Computed values

## ordered TaW4.5Mo0.5(10-10) surface (space group P-3m1), 3.9 Å film
HSE06 results
D(E) averaged from about 0.2 eV below to about 0.2 eV above EF: 0.552 states/eV per atom

## LuAg4(101) surface (space group I4/m), 10.5 Å film
vdW-DF results
remark: doubtful: it includes the strain energy of another functional's geometry
surface energy σ: 1.16 J/m²

## ScAu4 (space group I4/m)
BLYP results
volume: 19.4 Å^3/atom

## TiIr2 (space group Fd-3m)
r²SCAN-L results
remark: doubtful: it includes the strain energy of another functional's geometry
formation enthalpy: -0.37 eV per atom

## FeNi4, (100) slab, about 7 Å thick ({211} on the underlying cubic axes)
PBEsol results
D(E) averaged from about 0.2 eV below to about 0.2 eV above EF: 1.404 states/eV per atom
spin polarisation in the vicinity of the Fermi level: -75.85 %
largest local spin magnetic moment μ_spin: 2.744 μ_B

## Mg2TeCl2 (space group R-3m), Bi substitutional on Te, 1 in 7
r²SCAN+D4 results
remark: doubtful: the moment doesn't fit the electron count, so bands are partly filled on this k-mesh
total spin magnetic moment of the cell: 0.559 μ_B
largest local spin magnetic moment μ_spin: 0.144 μ_B

## t-tellurium(0001) surface, 4.0 Å film
SevenNet-l3i5 (machine-learned potential) results
surface energy σ: 0.14 J/m²

## TiIrSi (space group Pnma), Co substitutional on Ti, 1 in 8
r²SCAN results
D(E) averaged from about 0.4 eV below to about 0.4 eV above EF: 0.552 states/eV per atom
spin polarisation in the vicinity of the Fermi level: 6.43 %
total spin magnetic moment of the cell: 1.764 μ_B
largest local spin magnetic moment μ_spin: 1.719 μ_B

## Rh4NiZn, (100) slab, about 13 Å thick (on the ordered crystal's own axes), with Fe for the outermost Ni
r²SCAN results
remark: doubtful
WF: 5.01 eV

## Ni7Al (space group Fm-3m), neutral B interstitial defect, 32-atom cell
r²SCAN results
D(E) averaged from about 0.4 eV below to about 0.4 eV above EF: 0.877 states/eV per atom
spin polarisation in the vicinity of the Fermi level: -58.16 %
largest local spin magnetic moment μ_spin: 0.856 μ_B

## TiRuNiAl (space group Pmmm), Au substituting for Ru, 1 in 8
PBEsol results
D(E) averaged from about 0.4 eV below to about 0.4 eV above EF: 0.705 states/eV per atom

## MgCd4Se5, (010) film, about 9 Å thick ({110} on the underlying cubic axes), with Te for the outermost Se
HISS results
calculated lowest direct bandgap: 2.530 eV